Compound, System, Method, Remark, Result
low-density amorphous InGaZnO4 (4.75 g/cm³), "O atom (neighbours Ga at 1.83 Å (which has 4 O), Zn at 2.00 Å (4 O), In at 2.08 Å (5 O)), defect-free quenched configuration #1, spectral broadening 1 eV, measured ZnO peak used as the energy calibration standard", r2SCAN with half a core hole, not checked against measurements; a learned potential made the glass, peak cross-section of the O K-edge absorption (1st of 3 peaks) 1.10 Mb; peak cross-section of the O K-edge absorption (2nd of 3 peaks) 0.79 Mb; peak cross-section of the O K-edge absorption (3rd of 3 peaks) 0.50 Mb
amorphous In-Zn mixed oxide with a molar In-to-Zn ratio of 1:1, "In atom (bonded to 5 O; 3.91 Å from the defect) at an O vacancy holding two H (charge 0; as two H on metals; the missing O was bonded to 4 In; nearest metals In at 2.1 Å, In at 2.2 Å, In at 2.2 Å, In at 2.3 Å and Zn at 3.5 Å)", LAK on r2SCAN geometries, "such values missed their lab check, which had only other elements; a learned potential made the glass", quadrupole coupling C_Q of ¹¹⁵In 205 MHz
wurtzite GaN with Mg on 8.33% of the cation sites and Zr on 8.33% of the cation sites, "stress-free, one quasi-random Ga40Mg4Zr4N48 cell", DFT (PBEsol), not checked against measurements, static permittivity perpendicular to c (at fixed strain) 10.77; static permittivity along c (at fixed strain) 13.15
amorphous In-Zn mixed oxide with a molar In-to-Zn ratio of 2:1, "In atom (bonded to 5 O; 2.62 Å from the defect) at interstitial H (charge +1; as a hydroxyl; nearest metals Zn at 2.4 Å, Zn at 2.5 Å, In at 2.6 Å, In at 2.7 Å and In at 2.9 Å)", LAK on r2SCAN geometries, "such values missed their lab check, which had only other elements; a learned potential made the glass", quadrupole coupling C_Q of ¹¹⁵In 192 MHz
"antipolar orthorhombic (Pbca) HfO2 with Al on 12.5% of the cation sites, Ce on 6.25% of the cation sites and compensating vacancies on 3.12% of the O sites", "stress-free, one quasi-random Hf26Al4Ce2O62 cell", r2SCAN+rVV10, -, volume per cation site 32.45 Å³
"methylated amorphous SiO2 (a model of SiOCH), with 2.8 Si-CH3 and 1.4 OH per nm²", "bis(ethylcyclopentadienyl)ruthenium adsorbed on a full inhibitor layer of acetic acid (bound by AcOH + OH* → C2H3O2* + H2O; 0.7 per nm²), 1.45 nm² cell", transition-state theory on HSE06-D3(BJ)//r2SCAN+rVV10, not checked against measurements; one patch of a glass that a learned potential made; the slab may have a lower form; with estimated vibrations, Arrhenius activation energy of molecular desorption (250 °C) 0.69 eV; log10 of the rate constant of molecular desorption in s⁻¹ (150 °C) 10.0; log10 of the rate constant of molecular desorption in s⁻¹ (250 °C) 11.6; log10 of the rate constant of molecular desorption in s⁻¹ (350 °C) 12.7
"hydroxylated monoclinic HfO2(-111) surface (2.3 terminal OH/nm², 2.3 bridging OH/nm²)", "surface O atom (bonded to Mo of the adsorbate; accepting an H bond from O; 0.8 Å above the adsorbate-free surface's top heavy atom) beside the adsorbed product of the step O-H* + MoCl5 → O-MoCl4* + HCl, surface coverage 0.76 nm⁻²", r2SCAN+rVV10, the product may have lower forms, bond length O-Mo (to the adsorbate) 1.68 Å; hydrogen-bond length from H to its acceptor (accepted from O) 1.71 Å
first transition state in the aqueous cleavage of the Si-O bond of SiF3-OSiH3 (a cluster model of SiO2) by HF with HCl, "3 further explicit waters, etchant at 1 mol/L, its parts already together, associative path; at this point: Si-F forms and H transfer", B3LYP-D4/C-PCM, -, Si-O distance (bond to the leaving group) 1.596 Å; magnitude of the imaginary frequency 147 cm-1; Si-F distance (forming bond) 2.274 Å; angle between the forming bond and the bond to the leaving group 82 degrees
Mo_Rh substitutional defect 0.5 Å beneath the Si-terminated MnP-type RhSi(011) surface, cell edges b₀ < a₀ < c₀, r2SCAN+rVV10 on rescaled rev-vdW-DF2 geometries, the same calculation in rev-vdW-DF2 missed its lab check on pure metals, "substitution energy (Mo taken from solid Mo, Rh returned to solid Rh) 2.31 eV; segregation energy (from the like site 3.3 Å deep, negative if this site is favored) 0.21 eV"
(0001)-oriented wurtzite-type Al0.75Sc0.25N between B-terminated ZrB2(0001) electrodes at zero bias, "8-cation-layer monodomain film, minority cations ordered in zigzag chains, sharp interfaces, AlB2-structure ZrB2 electrodes strained to the film lattice", r2SCAN+rVV10, not checked against measurements, lower principal strain of the electrode to fit the film (positive if tensile) 1.4 %; higher principal strain of the electrode to fit the film (positive if tensile) 2.0 %
gaseous Ag(NMe2), -, PBE0-D3(BJ), -, Ag-N distance (centre to ligand) 2.063 Å; intrinsic atomic orbital charge on the central Ag 0.43 e; Bader charge on the central Ag 0.38 e
"monoclinic HfO2, space group P21/c, doped with gadolinium (12.5% of cation sites) and containing 3.12% compensating oxygen vacancies", "in-plane lattice fixed to the polar phase's (111) plane at +2% biaxial strain, most stable orientation of this phase, one Hf28Gd4O62 special quasirandom structure", DFT-LDA, not checked against measurements, shortest edge of the pseudocubic cell 4.960 Å; middle edge of the pseudocubic cell 5.086 Å; longest edge of the pseudocubic cell 5.286 Å